Calculated properties

Within PBE+D3(BJ), ReSTe [P-6m2] is found to have a bulk modulus B0 of 49 GPa.